NaNb<sub>6</sub>Ge<sub>6</sub>Sb<sub>6</sub> (P4/nmm) was studied in r²SCAN+rVV10, where its net spin moment equals 0.0 μB/atom.
rock salt RbI (Fm-3m) was studied in HSE06, where its net spin moment equals 0.0 μB/atom.